According to GGA-PBEsol, the (100) face of TaRb2FrTe4 (space group I-42m) (8.7 Å thick film) has a specific surface energy of 0.16 J/m2.
According to AM05, Al3Fe2Si (space group Fd-3m) has a near-Fermi-level density of states (DOS, window half-width ≈ 0.4 eV) of 0.597 states/eV per atom.
At the r2SCAN+rVV10 level, Tl2PdBr2Cl4 (space group I4/mmm) (remark: doubtful: it includes the strain energy of another functional's geometry) shows a formation energy from the elements of -0.92 eV atom⁻¹.
According to SOGGA, an Al_Zn center in ZnCo3Sc4 (space group P4/mmm) (1/4 substitution) (remark: doubtful) has a total magnetic moment per cell of 2.948 μ_B.